ScCdInO4 (Imma), +3% uniaxial strain along [100] / DFT-PBE / longest In–X distance (X = first-shell neighbor) 2.223 Å / average lateral strain -0.944 %